1. H added to a regular As-As bond near the interface of Al₂O₃ on the As-terminated (001) face of In₀.₅Ga₀.₅As, In₀.₅Ga₀.₅As side of interface 2 with Al₂O₃ (lower In₀.₅Ga₀.₅As(001) face, As-terminated), distance 1.2 Å: r²SCAN (remark: one site in one model; the passivant doesn't stay bonded at the defect; this method missed its lab check) arsenic-hydrogen bond length, charge state +1 1.516 Å, ν̃_harm(As-H), charge state +1 2157 cm⁻¹, anharmonic As–H stretching frequency, charge state +1 2079 cm⁻¹, harmonic As–²H stretching frequency, charge state +1 1536 cm⁻¹, anharmonic stretch wavenumber of the As-D bond, charge +1 1496 cm⁻¹